formula	system	functional	remark	Bader charge on the reacting Hf atom in the transition state [e]	Bader charge on the reacting O atom in the transition state [e]	Bader charge on the reacting Mo atom in the transition state [e]	Bader charge on the reacting Cl atom in the transition state [e]
amorphous HfO2 with 6.7 OH/nm²	reaction [C5H13O2Si]* + MoCl5 → Cl* + [C5H13O2Si]MoCl4* at a full inhibitor layer of trimethoxy(propyl)silane (bound by Si(nPr)(OMe)3 + H* → SiC5H13O2* + CH4O; 2.5 per nm²), 1.19 nm² cell	r2SCAN+rVV10	an unconfirmed saddle; one patch of a glass that a learned potential made	2.73	-1.34	2.02	-0.71